Crystal	Symmetry	experimental value	Method	Result
YB12 (yttrium dodecaboride)	Fm-3m, #225	density 3.444 g/cm³ (UB12 type, powder, X-ray density)	r2SCAN	crystal density 3.46 g/cc; decomposition energy ΔEd (compound minus competing phases) -11 meV atom⁻¹; cohesive energy (E_coh) 6.30 eV per atom; N(EF) 0.07 per eV per atom
RaSr3Ti4O12	P4/mmm	-	r2SCAN	crystal density 5.90 g/cc; decomposition energy ΔEd (compound minus competing phases) 11 meV atom⁻¹; cohesive energy (E_coh) 6.39 eV per atom